First-principles data

DFT-r2SCAN run on Sc₃Au₂Zn₂ (Cmmm) (remark: metallic, and in good metals electrons carry most of the heat) finished: bulk-to-shear modulus ratio = 2.51, longitudinal wave speed c_L = 4.21 km s⁻¹, speed of sound (transverse waves) = 2.15 km s⁻¹, mean sound velocity v_m = 2.41 km s⁻¹, Θ_D = 272 K, κ_min = 0.68 W/mK